{"compound": "fluorinated β-Ga2O3(010), with 11.6 F per nm²", "system": "reaction Ga(OiPr)2* + F* → Ga vacancy + GaF(OiPr)2(g) at a top Ga atom (originally bonded to 3 F and 2 O), 1.37 nm² cell", "method": "HSE06-D3(BJ)//r2SCAN+rVV10", "remark": "not checked against measurements; a state may be metastable; the surface is metastable, as it has a lower form", "etch product desorption energy [eV]": 5.31}
{"compound": "fluorinated wz-ZnO(10-10), 11.9 F nm⁻²", "system": "reaction Zn(THF)2* + 2 F* → Zn vacancy + ZnF2(THF)2(g) at a top Zn atom (originally bonded to 4 F and 1 O), 1.34 nm² cell", "method": "rev-vdW-DF2//r2SCAN+rVV10", "remark": "not checked against measurements; the surface is metastable, as it has a lower form", "etch product desorption energy [eV]": 2.59}
{"compound": "HfF4(100) carrying one additional HfF4 formula unit", "system": "reaction Hf(acac)2* + 2 F* → HfF2(acac)2(g) at the added Hf atom (originally bonded to 6 F), 1.52 nm² cell", "method": "r2SCAN+rVV10", "remark": "not checked against measurements", "etch product desorption energy [eV]": 3.13}
{"compound": "5-fold site of α-AlF3(01-12)", "system": "reaction AlI3* → Al vacancy + AlI3(g) at a top Al atom (originally bonded to 5 F), 1.92 nm² cell", "method": "RPBE//r2SCAN+rVV10", "remark": "not checked against measurements; a state may be metastable", "etch product desorption energy [eV]": 0.72}
{"compound": "(100) facet of HfF4", "system": "reaction HfI* + 3 F* → Hf vacancy + HfF3I(g) at a top Hf atom (originally bonded to 6 F), 1.52 nm² cell", "method": "HSE06-D3(BJ)//r2SCAN+rVV10", "remark": "not checked against measurements", "etch product desorption energy [eV]": 3.23}
{"compound": "amorphous-phase Al2O3, θ(F) = 7.2 nm⁻²", "system": "reaction Al(hfac)3* → Al vacancy + Al(hfac)3(g) at a top Al atom (originally bonded to 2 O and 2 F), 1.11 nm² cell", "method": "RPBE//r2SCAN+rVV10", "remark": "not checked against measurements; a state may be metastable; crowded by its periodic images; one patch of a glass that a learned potential made; the surface is metastable, as it has a lower form", "etch product desorption energy [eV]": -1.96}
{"compound": "chlorinated monoclinic HfO2(-111), with 9.2 Cl per nm²", "system": "reaction Hf(en)* + 4 Cl* → Hf vacancy + HfCl4(en)(g) (en = ethylenediamine) at a top Hf atom (originally bonded to 4 O and 3 Cl), 1.31 nm² cell", "method": "RPBE//r2SCAN+rVV10", "remark": "not checked against measurements; includes the strain of a crowded layer; may include a rearrangement of the surface", "etch product desorption energy [eV]": -0.59}
{"compound": "bare bixbyite In2O3(111)", "system": "reaction InCl3(N2H4)2* + 3 H* (on O) → In vacancy holding 3 H + InCl3(N2H4)2(g) at a top In atom (originally bonded to 5 O), 1.78 nm² cell", "method": "r2SCAN+rVV10", "remark": "not checked against measurements; a state may be metastable", "etch product desorption energy [eV]": 3.37}
{"compound": "(001) facet of SnF4", "system": "reaction Sn(CH3)* + 3 F* → Sn vacancy + SnF3(CH3)(g) at a top Sn atom (originally bonded to 6 F), 1.65 nm² cell", "method": "rev-vdW-DF2//r2SCAN+rVV10", "remark": "not checked against measurements", "etch product desorption energy [eV]": 3.46}
{"compound": "bare (111) facet of bixbyite-structured Y2O3", "system": "reaction YCl3(TMEDA)* + 3 H* (on O) → Y vacancy holding 3 H + YCl3(TMEDA)(g) (TMEDA = tetramethylethylenediamine) at a top Y atom (originally bonded to 5 O), 1.94 nm² cell", "method": "rev-vdW-DF2//r2SCAN+rVV10", "remark": "not checked against measurements; a state may be metastable", "etch product desorption energy [eV]": 4.02}
{"compound": "(110) facet of MgF2", "system": "reaction Mg(py)* + 2 F* → Mg vacancy + MgF2(py)(g) (py = pyridine) at a top Mg atom (originally bonded to 5 F), 1.58 nm² cell", "method": "rev-vdW-DF2//r2SCAN+rVV10", "remark": "not checked against measurements", "etch product desorption energy [eV]": 5.42}
{"compound": "fluorinated anatase TiO2(101) at 10.3 F/nm²", "system": "reaction Ti(CH3)4* → Ti vacancy + Ti(CH3)4(g) at a top Ti atom (originally bonded to 4 O and 2 F), 1.16 nm² cell", "method": "RPBE//r2SCAN+rVV10", "remark": "not checked against measurements; a state may be metastable", "etch product desorption energy [eV]": -0.20}
{"compound": "InF3(01-12)", "system": "reaction InH3* → In vacancy + InH3(g) at a top In atom (originally bonded to 6 F), 1.17 nm² cell", "method": "HSE06-D3(BJ)//r2SCAN+rVV10", "remark": "not checked against measurements; a state may be metastable", "etch product desorption energy [eV]": 3.00}
{"compound": "adatom on Cu(111)", "system": "reaction CuI(PMe3)* → CuI(PMe3)(g) at the added Cu atom (originally bonded to 3 Cu), 1.37 nm² cell", "method": "RPBE//r2SCAN+rVV10", "remark": "not checked against measurements", "etch product desorption energy [eV]": 0.68}
{"compound": "CoCl2(10-14) carrying one additional CoCl2 formula unit", "system": "reaction Co(acac)* + Cl* → CoCl(acac)(g) at the added Co atom (originally bonded to 4 Cl), 1.49 nm² cell", "method": "HSE06-D3(BJ)//r2SCAN+rVV10", "remark": "not checked against measurements", "etch product desorption energy [eV]": 1.73}
{"compound": "MgCl2(10-14)", "system": "reaction Mg(C2H5)2* → Mg vacancy + Mg(C2H5)2(g) at a top Mg atom (originally bonded to 5 Cl), 1.56 nm² cell", "method": "r2SCAN+rVV10", "remark": "not checked against measurements", "etch product desorption energy [eV]": 2.52}
{"compound": "HfO2(-111) (monoclinic phase, bare surface)", "system": "reaction Hf(OCH3)4* + 4 H* (on O) → Hf vacancy holding 4 H + Hf(OCH3)4(g) at a top Hf atom (originally bonded to 6 O), 1.31 nm² cell", "method": "r2SCAN+rVV10", "remark": "not checked against measurements; a state may be metastable", "etch product desorption energy [eV]": 4.94}
{"compound": "glassy GaF3", "system": "reaction Ga(hfac)3* → Ga vacancy + Ga(hfac)3(g) at a top Ga atom (originally bonded to 5 F), 1.39 nm² cell", "method": "HSE06-D3(BJ)//r2SCAN+rVV10", "remark": "not checked against measurements; a state may be metastable; crowded by its periodic images; one site of one small amorphous model", "etch product desorption energy [eV]": 0.74}
{"compound": "ZnF2(110) carrying one additional ZnF2 formula unit", "system": "reaction Zn(acac)2* → Zn(acac)2(g) at the added Zn atom (originally bonded to 5 F), 1.65 nm² cell", "method": "r2SCAN+rVV10", "remark": "not checked against measurements", "etch product desorption energy [eV]": 2.90}
{"compound": "(001) facet of CuCl2", "system": "reaction Cu(NH3)2* + 2 Cl* → Cu vacancy + CuCl2(NH3)2(g) at a top Cu atom (originally bonded to 4 Cl), 1.67 nm² cell", "method": "RPBE//r2SCAN+rVV10", "remark": "not checked against measurements; a lower magnetic state may exist; a state may be metastable; its electronic state is in doubt", "etch product desorption energy [eV]": -0.15}
{"compound": "ScF3(100) at its fivefold site", "system": "reaction Sc(NH3)* + 3 F* → Sc vacancy + ScF3(NH3)(g) at a top Sc atom (originally bonded to 5 F), 1.62 nm² cell", "method": "HSE06-D3(BJ)//r2SCAN+rVV10", "remark": "not checked against measurements; the vacancy's form may be peculiar to r2SCAN+rVV10", "etch product desorption energy [eV]": 6.13}
{"compound": "amorphous HfOF2", "system": "reaction HfCl2* + 2 F* → Hf vacancy + HfF2Cl2(g) at a top Hf atom (originally bonded to 6 F), 1.39 nm² cell", "method": "RPBE//r2SCAN+rVV10", "remark": "not checked against measurements; one site of one small amorphous model", "etch product desorption energy [eV]": 0.21}
{"compound": "β-ZrF4(100) slab", "system": "reaction Zr(NH2)4* → Zr vacancy + Zr(NH2)4(g) at a top Zr atom (originally bonded to 6 F), 1.54 nm² cell", "method": "HSE06-D3(BJ)//r2SCAN+rVV10", "remark": "not checked against measurements; a state may be metastable", "etch product desorption energy [eV]": 4.36}
{"compound": "(10-10) facet of LaCl3", "system": "reaction La(CH3COO)* + 2 Cl* → La vacancy + LaCl2(CH3COO)(g) at a top La atom (originally bonded to 8 Cl), 1.96 nm² cell", "method": "rev-vdW-DF2//r2SCAN+rVV10", "remark": "not checked against measurements", "etch product desorption energy [eV]": 4.58}
{"compound": "(10-14) facet of FeCl2", "system": "reaction FeH* + Cl* → Fe vacancy + FeHCl(g) at a top Fe atom (originally bonded to 5 Cl), 1.50 nm² cell", "method": "rev-vdW-DF2//r2SCAN+rVV10", "remark": "not checked against measurements; a structure isn't fully relaxed; includes a rearrangement of the surface; its electronic state is in doubt; the vacancy's form may be peculiar to r2SCAN+rVV10", "etch product desorption energy [eV]": 1.81}